[TASK] substitutional Al on an Zr site near the amorphous ZrO2/amorphous Al2O3 interface, 1.3 Å from interface 1 in a-ZrO2, coordinated by 7 O (remark: one site in one model; the glass itself may hold the carrier; involves a charge at which the stack's own anions bond to each other; not converged with the cell's size; the same calculation in HSE06 missed its lab check): transition level above valence band of amorphous ZrO2 (+2/+1) = 0.41 eV, transition level above valence band of amorphous ZrO2 (+1/-1) = 0.79 eV